Calculated properties

Formula, Space group, Case, Method, Remark, Threshold defect concentration (lowering the lattice thermal conductivity at 300 K by 10%) [cm⁻³], Threshold defect concentration (lowering the lattice thermal conductivity at 300 K by 50%) [cm⁻³]
α-Al2O3, "R-3c, rhombohedral", "Al vacancy, charge state -3, free-carrier scattering neglected, directionally averaged", HSE06 (partly with r2SCAN force constants) + T-matrix and Boltzmann transport, the same calculation in r2SCAN missed its lab check on dopants that give free carriers; the defect's scattering is probably a little low; the change in the bonds probably reaches beyond the atoms calculated; a lower structure may have been missed; this charge state may not be the stable one, 2.9e+19, 4.9e+20